Calculated properties

Formula	Symmetry	Functional	Result
IrPS	Pca21	r²SCAN	a-axis hole effective mass 0.64 m_e; m_h* along c 0.83 m_e; b-axis hole mass m_h,b 0.98 m_e
CeNdO2Cl2	P4mm	r2SCAN+U	ab-plane hole mass 19 m_e